DFT results

Within PBEsol, the (001) facet of Co1 S4 Ti2 (No. 12) (15.3 Å thick layer) is found to have an electron work function of 4.99 eV.
Within r²SCAN+SOC, the (001) surface of Ti5NbAl6 (Immm) (5.9 Å film) is found to have an electron work function of 4.09 eV.
The (100) facet of Pd6 Pt2 V1 (No. 69) (5.8 Å thick layer) was studied in HSE06, where its electron work function equals 4.87 eV.
The (110) facet of Pd3 Ti4 V1 (No. 123) (4.1 Å thick layer) was studied in r2SCAN, where its electron work function equals 4.00 eV.